{"formula": "La2NiTiS5", "sg": "Cmc2_1, orthorhombic", "xc": "r2SCAN", "plasma frequency ωp [eV]": 0.25, "vF,rms [×10⁵ m/s]": 1.36, "ħω_p,min [eV]": 0.20, "largest principal value of ωp [eV]": 0.30, "ρ × λ (best axis) [×10⁻¹⁶ Ω m²]": 810, "degree of spin polarization of the current [%]": 49}
{"formula": "La2Pd4Ga5", "sg": "Fmmm, orthorhombic", "xc": "r2SCAN", "plasma frequency ωp [eV]": 3.83, "vF,rms [×10⁵ m/s]": 5.77, "product of electrical resistivity ρ and carrier mean free path λ [×10⁻¹⁶ Ω m²]": 20.3, "ħω_p,min [eV]": 2.61, "largest principal value of ωp [eV]": 4.37, "ρ × λ (best axis) [×10⁻¹⁶ Ω m²]": 16.5}
{"formula": "Y5HfSb6", "sg": "C2/m, monoclinic", "xc": "r2SCAN+rVV10", "plasma frequency ωp [eV]": 3.05, "vF,rms [×10⁵ m/s]": 6.94, "product of electrical resistivity ρ and carrier mean free path λ [×10⁻¹⁶ Ω m²]": 37.2, "ħω_p,min [eV]": 2.98, "largest principal value of ωp [eV]": 3.17, "ρ × λ (best axis) [×10⁻¹⁶ Ω m²]": 34.4}
{"formula": "ordered In0.2Ga0.6Al0.2", "sg": "C2/m, monoclinic", "xc": "r2SCAN", "plasma frequency ωp [eV]": 6.57, "vF,rms [×10⁵ m/s]": 10.2, "product of electrical resistivity ρ and carrier mean free path λ [×10⁻¹⁶ Ω m²]": 12.3, "ħω_p,min [eV]": 6.04, "largest principal value of ωp [eV]": 7.39, "ρ × λ (best axis) [×10⁻¹⁶ Ω m²]": 10.3}
{"formula": "ZrAu6Zn5", "sg": "Cmmm", "xc": "r2SCAN", "plasma frequency ωp [eV]": 5.21, "vF,rms [×10⁵ m/s]": 7.89, "product of electrical resistivity ρ and carrier mean free path λ [×10⁻¹⁶ Ω m²]": 15.0, "ħω_p,min [eV]": 3.97, "largest principal value of ωp [eV]": 5.74, "ρ × λ (best axis) [×10⁻¹⁶ Ω m²]": 12.1}
{"formula": "Sr4Cu3Zn", "sg": "Pmm2", "xc": "r2SCAN", "plasma frequency ωp [eV]": 3.80, "vF,rms [×10⁵ m/s]": 5.23, "product of electrical resistivity ρ and carrier mean free path λ [×10⁻¹⁶ Ω m²]": 19.3, "ħω_p,min [eV]": 2.89, "largest principal value of ωp [eV]": 4.62, "ρ × λ (best axis) [×10⁻¹⁶ Ω m²]": 14.2}
{"formula": "CaBiMgO4", "sg": "Imma, orthorhombic", "xc": "r2SCAN", "plasma frequency ωp [eV]": 1.33, "vF,rms [×10⁵ m/s]": 2.05, "product of electrical resistivity ρ and carrier mean free path λ [×10⁻¹⁶ Ω m²]": 60.1, "ħω_p,min [eV]": 0.97, "largest principal value of ωp [eV]": 1.63, "ρ × λ (best axis) [×10⁻¹⁶ Ω m²]": 44.2}
{"formula": "ordered Hf0.75Ti0.25P", "sg": "P3m1, trigonal", "xc": "r2SCAN", "plasma frequency ωp [eV]": 2.99, "vF,rms [×10⁵ m/s]": 4.36, "product of electrical resistivity ρ and carrier mean free path λ [×10⁻¹⁶ Ω m²]": 26.4, "ħω_p,min [eV]": 2.12, "largest principal value of ωp [eV]": 3.34, "ρ × λ (best axis) [×10⁻¹⁶ Ω m²]": 21.8}
{"formula": "Ba2Pt3CuSn4", "sg": "P-4m2, tetragonal", "xc": "r2SCAN", "plasma frequency ωp [eV]": 4.17, "vF,rms [×10⁵ m/s]": 5.79, "product of electrical resistivity ρ and carrier mean free path λ [×10⁻¹⁶ Ω m²]": 17.5, "ħω_p,min [eV]": 3.32, "largest principal value of ωp [eV]": 4.54, "ρ × λ (best axis) [×10⁻¹⁶ Ω m²]": 14.2}
{"formula": "SrAu2Al", "sg": "Pnma, orthorhombic", "xc": "r2SCAN", "plasma frequency ωp [eV]": 3.58, "vF,rms [×10⁵ m/s]": 5.45, "product of electrical resistivity ρ and carrier mean free path λ [×10⁻¹⁶ Ω m²]": 22.2, "ħω_p,min [eV]": 3.13, "largest principal value of ωp [eV]": 4.25, "ρ × λ (best axis) [×10⁻¹⁶ Ω m²]": 15.6}
{"formula": "TiPd12In3", "sg": "P4/mmm", "xc": "r2SCAN", "plasma frequency ωp [eV]": 3.39, "vF,rms [×10⁵ m/s]": 3.33, "product of electrical resistivity ρ and carrier mean free path λ [×10⁻¹⁶ Ω m²]": 16.8, "ħω_p,min [eV]": 1.99, "largest principal value of ωp [eV]": 3.90, "ρ × λ (best axis) [×10⁻¹⁶ Ω m²]": 13.5}
{"formula": "NiPdAuSn", "sg": "F-43m, cubic", "xc": "r2SCAN", "plasma frequency ωp [eV]": 7.13, "vF,rms [×10⁵ m/s]": 8.37, "product of electrical resistivity ρ and carrier mean free path λ [×10⁻¹⁶ Ω m²]": 8.08}